Computed values

Within r²SCAN, a neutral Ni_In center (next to 6 In, 2 Ni and 6 Rh) in monoclinic Rh5NiIn6 [P2/m] (24 atoms/cell) is found to have a density of states within about 0.4 eV of the Fermi energy of 0.492 states/eV per atom.

Within optB88-vdW, tetragonal HfZr4Zn3 [P4/mmm] is found to have a density of states within about 0.4 eV of the Fermi energy of 0.840 states/eV per atom.

Within r²SCAN, monoclinic Mg8Rh3Au [C2/m] is found to have a density of states within about 0.4 eV of the Fermi energy of 0.332 states/eV per atom and an alloy formation enthalpy from the I4/mmm parent compounds Mg2Rh and Mg2Au of 6.669 meV/atom.

Pt6AuSn [P4/mmm] was studied in GGA-PBEsol, where its density of states within about 0.4 eV of the Fermi energy equals 0.883 states/eV per atom.

W substituting for Nb in NbNi5 [F-43m] (1 in 4) was studied in SG4, where its density of states within about 0.4 eV of the Fermi energy equals 0.898 states/eV per atom.

Within BEEF-vdW, a neutral Ga_Cu center (4-fold site) in tetragonal YCu2Ga2 [P4/nmm] (30 atoms/cell) is found to have a density of states within about 0.4 eV of the Fermi energy of 0.437 states/eV per atom.

orthorhombic W8Ge2GaSi13 [Imm2] (dopants far apart) was studied in optB88-vdW, where its density of states within about 0.4 eV of the Fermi energy equals 0.207 states/eV per atom.

Within HSE12, orthorhombic Mn6B2Si [Immm] is found to have a density of states within about 0.4 eV of the Fermi energy of 0.400 states/eV per atom.